Simulation summary

| Formula | Space group | System | Theory | Remark | Result |
|---|---|---|---|---|---|
| double perovskite YSr2SbO6 | - | at 8 GPa | r2SCAN | doubtful | directional harmonic mean hole mass ⟨1/m_h*⟩⁻¹ 5.957 m_e |
| AlO | Imm2 | under biaxial strain of -2% in the (010) plane | TASK | - | directional harmonic mean hole mass ⟨1/m_h*⟩⁻¹ 1.075 m_e |
| C26H18Se2 | P-1 | at 2 GPa | TASK | doubtful | directional harmonic mean hole mass ⟨1/m_h*⟩⁻¹ 3.186 m_e |
| TiVF6 | I4/mmm | - | PBEsol | doubtful | directional harmonic mean hole mass ⟨1/m_h*⟩⁻¹ 7.827 m_e |
| Bi3SbV4O16 | P2 | - | vdW-DF-C09 | doubtful | directional harmonic mean hole mass ⟨1/m_h*⟩⁻¹ 1.670 m_e |
| TiCdBaSe4 | P21/m | - | EV93 | - | directional harmonic mean hole mass ⟨1/m_h*⟩⁻¹ 1.231 m_e |
| F | Pbca | - | HSE06+D3(BJ) | - | directional harmonic mean hole mass ⟨1/m_h*⟩⁻¹ 7.092 m_e |
| C7H3F2As | P21/m | at 2 GPa | rVV10 | - | directional harmonic mean hole mass ⟨1/m_h*⟩⁻¹ 2.107 m_e |
| PbSnCaSrTe4 | P2/m | ε_[010] = +1%, uniaxial | r2SCAN | - | directional harmonic mean hole mass ⟨1/m_h*⟩⁻¹ 0.299 m_e |
| IrLi4O4 | I4/m | - | PBEsol | not the ground state; doubtful | directional harmonic mean hole mass ⟨1/m_h*⟩⁻¹ 6.153 m_e |
| VAgF6 | R-3 | - | TM | doubtful | directional harmonic mean hole mass ⟨1/m_h*⟩⁻¹ 2.009 m_e |
| RbIBr | Cm | - | HISS | doubtful | directional harmonic mean hole mass ⟨1/m_h*⟩⁻¹ 0.303 m_e |
| InScNa2Cl6 | R3 | ε_[1-100] = +0.75%, uniaxial | PBEsol | doubtful | directional harmonic mean hole mass ⟨1/m_h*⟩⁻¹ 7.212 m_e |
| tetragonal SnTiO3 | P4mm | - | r2SCAN | - | directional harmonic mean hole mass ⟨1/m_h*⟩⁻¹ 0.483 m_e |
| PtPdSe2O6 | P-1 | - | rMGGAC | - | directional harmonic mean hole mass ⟨1/m_h*⟩⁻¹ 2.358 m_e |
| CB4Cl6O | R3m | at 1 GPa | BEEF-vdW | doubtful | directional harmonic mean hole mass ⟨1/m_h*⟩⁻¹ 6.693 m_e |
| InScCu2S4 | P2221 | - | optPBE-vdW | doubtful | directional harmonic mean hole mass ⟨1/m_h*⟩⁻¹ 1.822 m_e |
| TiSiC2 | P-4m2 | - | r2SCAN | - | directional harmonic mean hole mass ⟨1/m_h*⟩⁻¹ 1.236 m_e |
| orthorhombic benzene (C6H6) | - | - | rVV10 | - | directional harmonic mean hole mass ⟨1/m_h*⟩⁻¹ 2.381 m_e |
| AlGa4NP4 | P1 | - | AK13 | - | directional harmonic mean hole mass ⟨1/m_h*⟩⁻¹ 0.408 m_e |
| Nb2Ca2O7 | C2/m | under biaxial strain of +2% in the (001) plane | r2SCAN | - | directional harmonic mean hole mass ⟨1/m_h*⟩⁻¹ 2.276 m_e; E_strain 4.324 meV atom⁻¹; average in-plane stress (tensile positive) 2.213 GPa |
| ordered Hg0.25Zn0.75S | P3m1 | under biaxial strain of -2% in the (0001) plane | PBEsol | - | directional harmonic mean hole mass ⟨1/m_h*⟩⁻¹ 0.400 m_e; E_strain 6.720 meV atom⁻¹; average in-plane stress (tensile positive) -2.663 GPa |
| ordered Sn1.5Si1.5N4 | C2 | - | MS2 | doubtful | directional harmonic mean hole mass ⟨1/m_h*⟩⁻¹ 1.524 m_e |
| NaCl | R3m | +3% equibiaxial strain in (11-20), other strain components zero | PBEsol | doubtful | directional harmonic mean hole mass ⟨1/m_h*⟩⁻¹ 2.392 m_e |
| SnF4 | C2/c | at 3 GPa | rVV10 | doubtful | directional harmonic mean hole mass ⟨1/m_h*⟩⁻¹ 2.573 m_e |
| C6H16Al2Cl4N2 | P-1 | at 1 GPa | r2SCAN+D3(BJ) | - | directional harmonic mean hole mass ⟨1/m_h*⟩⁻¹ 2.611 m_e |
| ScHI2 | R3m | - | mBJ | - | directional harmonic mean hole mass ⟨1/m_h*⟩⁻¹ 0.996 m_e |
| SnPb2SrTe3S | Pm | ε_[100] = +1%, uniaxial | LAK | - | directional harmonic mean hole mass ⟨1/m_h*⟩⁻¹ 0.151 m_e |
| Pt2HfSe6 | C2/m | - | MGGAC | - | directional harmonic mean hole mass ⟨1/m_h*⟩⁻¹ 0.663 m_e; median energy of optical excitations 3.406 eV |
| Sr3Sb2O8 | R-3m | - | PBEsol | doubtful | directional harmonic mean hole mass ⟨1/m_h*⟩⁻¹ 2.335 m_e |
| InTlNa2Cl4 | Imma | at the lattice parameters of Na2TlInBr4 | r2SCAN | doubtful | directional harmonic mean hole mass ⟨1/m_h*⟩⁻¹ 2.147 m_e |
| Li2SiSO6 | R3 | - | MS2 | - | directional harmonic mean hole mass ⟨1/m_h*⟩⁻¹ 3.384 m_e |